Within LAK, Ba$_{6}$ScPbO$_{2}$ (Fm$\bar{3}$m) is found to have a volume of 35.7 Å³/atom.
the Pd$_{5}$Sn$_{2}$(010) surface (Ibam) (12.5 Å thin film) was studied in HSE06 (remark: doubtful), where its N(E) within ~0.2 eV of E$_{F}$ equals 0.370 states/eV per atom.
Neutral germanium on the aluminum site (Ge$_{Al}$) in Y$_{2}$FeAl$_{4}$Ge$_{2}$ (I4/mmm) (36-atom host supercell) was studied in HISS, where its N(E) within ~0.4 eV of E$_{F}$ equals 0.240 states/eV per atom.
Within HSE06, the Sr$_{3}$Zn$_{2}$Sn$_{2}$(100) surface (Immm) (11.4 Å thin film) is found to have a N(E) within ~0.2 eV of E$_{F}$ of 0.515 states/eV per atom.
A sheet of Pt4S3Se5 (Cm) (2 layers) was studied in HISS, where its calculated bandgap equals 1.47 eV.
Within r2SCAN, a (110) slab of PtSi (platinum silicide) (I4/mcm) (11.6 Å thin film) is found to have an average distance from each atom to its closest neighbor of 2.394 angstrom, a vertical distance between the film's topmost and bottommost nuclei of 9.566 angstrom and a separation of the closest pair of atoms of 2.378 angstrom.
Neutral oxygen at an interstitial site (O$_{i}$) in Ca$_{3}$Mg$_{3}$In$_{8}$ (C2/m) (28-atom host supercell) was studied in PBEsol, where its N(E) within ~0.4 eV of E$_{F}$ equals 0.331 states/eV per atom.
Within r²SCAN+D4, Ag$_{8}$Al (I4/mmm) is found to have a N(E) within ~0.2 eV of E$_{F}$ of 0.262 states/eV per atom.
Within r2SCAN, niobium at the bismuth position (Nb$_{Bi}$) in La$_{2}$BiO$_{2}$ (I4/mmm) (substitution level 1/5) is found to have a N(E) within ~0.4 eV of E$_{F}$ of 0.322 states/eV per atom.
The neutral nitrogen self-interstitial (N$_{i}$) in ordered In$_{0.6}$Ga$_{0.4}$N (R3m) (30-atom supercell, elemental reference states) was studied in r2SCAN, where its defect formation energy equals 3.09 eV.
Within r²SCAN+SOC, iodine at the tellurium position (I$_{Te}$) in TiCu$_{3}$Te$_{3}$Se (R3m) (substitution level 1/12) is found to have a N(E) within ~0.4 eV of E$_{F}$ of 0.563 states/eV per atom.
Within HSE06, the Pd$_{3}$Au$_{4}$Cu(010) surface (C2/m) (6.0 Å thin film) is found to have a calculated bandgap of 0.00 eV.
A neutral tungsten vacancy (V$_{W}$) (next to 3 Se and 3 Te) in Ta$_{2}$W$_{2}$Se$_{5}$Te$_{3}$ (P1) (24-atom supercell, elemental reference states) was studied in r²SCAN+rVV10, where its defect formation energy equals 1.78 eV.
Within MACE-MPA-0 (machine-learned potential), a neutral selenium vacancy (Vac$_{Se}$) (site 2 of 3) in Mo$_{3}$VS$_{5}$Se$_{3}$ (P3m1) (36-atom supercell, elemental reference states) (remark: doubtful: it includes the strain energy of another functional's geometry) is found to have a defect formation energy of 1.99 eV.
Within HSE06, the (100) surface of LaPdNiSb2 (P4/nmm) (9.1 Å film) is found to have a work function of 4.10 eV.
Neutral zinc on the magnesium site (Zn$_{Mg}$) (4-fold site) in Mg$_{3}$ZnSn$_{2}$O$_{8}$ (Imm2) (28-atom host supercell) was studied in HSE06, where its average outward displacement of the defect's nearest neighbors equals 0.003 angstrom and its largest displacement magnitude among host-lattice atoms equals 0.009 angstrom.
Within HSE03+SOC, AuCuSeS$_{3}$ (P2$_{1}$/m) is found to have an electron band mass of 0.71 m₀.
Sc$_{2}$GeO$_{5}$ (I4$_{1}$/amd) was studied in r2SCAN, where its elastic tensor component C$_{33}$ equals 197.0 GPa, its elastic tensor component C$_{44}$ equals 81.39 GPa, its VRH Poisson's ratio equals 0.288, its speed of sound (longitudinal, polycrystalline) equals 8.470 km/s, its transverse wave speed c$_{T}$ in a polycrystalline solid equals 4.623 km/s and its Θ$_{D}$ (elastic) equals 648.6 K.
Within AM05, BaAlGaSe4 (Ama2) (remark: doubtful: it includes the strain energy of another functional's geometry) is found to have an E$_{mix}$ (ref. BaGa$_{2}$Se$_{4}$ and BaAl$_{2}$Se$_{4}$, both Cccm) of 0.687 meV atom⁻¹.
Within LDA, the Ga$_{3}$Al$_{2}$P$_{2}$Sb$_{3}$(11$\bar{2}$0) surface (R3m) (4.1 Å thin film) is found to have a calculated bandgap of 1.55 eV.
Platinum at the nickel position (Pt$_{Ni}$) in ZrNi$_{4}$Cu (F$\bar{4}$3m) (substitution level 1/16) was studied in HSE12, where its N(E) within ~0.4 eV of E$_{F}$ equals 0.352 states/eV per atom.
Within r2SCAN, a (001)-oriented slab of Co$_{2}$Ni (~10 Å thick ({100} of the parent cubic lattice)) (remark: doubtful) is found to have a degree of spin polarisation around E$_{F}$ of -66.77 %.
Within PBEsol, copper at the chromium position (Cu$_{Cr}$) in Hf$_{2}$CrSi$_{2}$ (P4/mbm) (substitution level 1/6) is found to have a substitution energy of 0.00 eV.
Lead at the palladium position (Pb$_{Pd}$) in TiPdGe (P$\bar{6}$2m) (substitution level 1/9) was studied in r2SCAN, where its N(E) within ~0.4 eV of E$_{F}$ equals 0.673 states/eV per atom.
A neutral Zr vacancy in Hf3ZrTiN5 (R3m) (40-atom cell) was studied in OFR2, where its N(E) within ~0.4 eV of E$_{F}$ equals 0.297 states/eV per atom.
Within HSE06, neutral germanium on the palladium site (Ge$_{Pd}$) in CaCoPdGe$_{2}$ (I$\bar{4}$m2) (25-atom supercell, elemental reference states) (remark: doubtful: it includes the strain energy of another functional's geometry) is found to have a defect formation energy of 1.54 eV.
Within LDA, NpFe$_{2}$Ge$_{2}$ (I4/mmm) is found to have a magnetic moment of 0.57 Bohr magnetons per atom.
Within HISS, a (0001)-oriented slab of Zr$_{3}$In (thickness ≈ 10 Å, Pb substituted for the outermost In) is found to have a calculated bandgap of 0.00 eV.
A neutral rubidium vacancy (V$_{Rb}$) in Rb$_{2}$ScInCl$_{6}$ (R$\bar{3}$) (30-atom host supercell) was studied in r2SCAN, where its net spin magnetization integrated over the cell equals 1 μB and its largest local spin magnetic moment μ$_{spin}$ equals 0.388 μB.
The (100) surface of CoSn2 (I4/mcm) (12.6 Å film) was studied in GAM, where its work function equals 4.08 eV.
A neutral Ga-on-Al antisite (next to 4 Sb) in Ga4Al2AsSb5 (P1) (36-atom cell, from the pure elements) was studied in HSE06 (remark: doubtful: it includes the strain energy of another functional's geometry), where its defect formation energy equals 0.06 eV.
Within WC, the ordered InP$_{0.5}$Sb$_{0.5}$(001) surface (P2$_{1}$/m) (10.8 Å thin film) is found to have a N(E) within ~0.2 eV of E$_{F}$ of 0.398 states/eV per atom.